The reaction Ru(tmm)(CO)3 → Ru(tmm)(CO)2* + CO (Ru(tmm)(CO)3 = tricarbonyl(trimethylenemethane)ruthenium) at a full inhibitor layer of hexafluoroacetylacetone (enol) (bound by Hhfac + NH2* → C5HO2F6* + NH3; 1.7 per nm²), less one molecule per cell, on a-Si<sub>3</sub>N<sub>4</sub> slab terminated by NH<sub>2</sub> (4.3 nm⁻²) and NH (4.3 nm⁻²) (1.16 nm² cell) was studied in r2SCAN+rVV10 (remark: an unconfirmed saddle; one patch of a glass that a learned potential made; the slab has a lower form), where its partial charge of the reacting N atom at the transition state from Bader analysis equals -1.57 e, its partial charge of the reacting Ru atom at the transition state from Bader analysis equals 0.86 e and its partial charge of the reacting C atom at the transition state from Bader analysis equals 1.10 e.